Compound & Symmetry & System & Method & Result \\
\hline
molybdenum(IV) telluride & - & freestanding sheet, both in-plane lattice constants changed by +0.5% & DFT (LDA) & min. optical phonon freq. at Γ (imag. as negative) 119.6 cm^-1 \\
Ga2BP3 & Imm2, orthorhombic & - & DFT-PBEsol & min. optical phonon freq. at Γ (imag. as negative) 104.0 cm^-1 \\
AlGaB2N4 & Amm2 & - & DFT-PBEsol & min. optical phonon freq. at Γ (imag. as negative) 196.8 cm^-1; direction-averaged optical dielectric constant 5.159; static refractive index n(0) averaged over directions 2.271 \\
Cu2Ir & P-3m1, trigonal & - & PET-OMAD-S (machine-learned potential) & min. optical phonon freq. at Γ (imag. as negative) 93.65 cm^-1 \\
SnSi2Ge3 & Imm2, orthorhombic & uniaxial strain ε = +0.5% along [001] & GFN1-xTB (tight binding) & min. optical phonon freq. at Γ (imag. as negative) 51.88 cm^-1 \\
NbScSr2O6 & Amm2, orthorhombic & - & MACE-MPA-0 (machine-learned potential) & min. optical phonon freq. at Γ (imag. as negative) 53.15 cm^-1 \\
CuNa3I4 & P-43m, cubic & - & DFT-PBE & min. optical phonon freq. at Γ (imag. as negative) 27.64 cm^-1; direction-averaged optical dielectric constant 3.172 \\
ZnSe & P4/nmm & -1.5% biaxial strain in the (001) plane & r²SCAN+D3(BJ) & min. optical phonon freq. at Γ (imag. as negative) 88.08 cm^-1 \\
In3GaPSb2As & Pmm2 & -2% uniaxial strain along [001] & DFT-PBEsol & min. optical phonon freq. at Γ (imag. as negative) 38.82 cm^-1 \\
AlIn6N7 & C2/m, monoclinic & - & DFT-PBE & min. optical phonon freq. at Γ (imag. as negative) -244.9 cm^-1 \\
ScGaAlN3 & Imm2 & - & MACE-MPA-0 (machine-learned potential) & min. optical phonon freq. at Γ (imag. as negative) 38.05 cm^-1 \\
RbCs5I6 & P2/m, monoclinic & - & DFT-PBE & min. optical phonon freq. at Γ (imag. as negative) 22.18 cm^-1 \\